Calculated properties

B-Nb2O5, Ni_Nb, with the pure elements as reservoirs by rev-vdW-DF2 with HSE06 band edges (remark: not checked against measurements) => E_form (EF at midgap) 8.78 eV, favored charge state for the Fermi level at the gap center -1 e
the reaction cyclo[CH2CH2CH2CH2CH]* → cyclo[CH2CH2CH2CHCH]* + H* on Mo/Si-terminated tetragonal MoSi2(110) by r2SCAN+rVV10//rev-vdW-DF2 (remark: the same calculation in rev-vdW-DF2 missed its lab check; only an estimate, as no saddle converged) => activation energy from the adsorbed reactant 0.57 eV
gaseous MnH(CO), name: carbonylhydridomanganese by G0W0@ωB97X-D3(BJ)//ωB97X-D3(BJ) (remark: not checked against measurements) => binding energy of occupied level 1, counted from the highest, with levels of like energy grouped 7.0 eV, binding energy of occupied level 2, counted from the highest, with levels of like energy grouped 9.7 eV, binding energy of occupied level 3, counted from the highest, with levels of like energy grouped 10.1 eV, binding energy of occupied level 4, counted from the highest, with levels of like energy grouped 10.8 eV, binding energy of occupied level 5, counted from the highest, with levels of like energy grouped 11.0 eV, binding energy of occupied level 6, counted from the highest, with levels of like energy grouped 11.6 eV
clean β-Ga2O3 (010) surface, ordered monolayer of the amine C18H39N (R-NH2 → RNH2*, R = octadecyl), 4.37 molecules per nm², 3 per cell by rev-vdW-DF2 (remark: this kind of calculation missed its lab check; such changes were mostly too negative; includes a rearrangement of the surface) => work function shift ΔΦ on coating (vacuum-level step, excluding band bending) -2.47 eV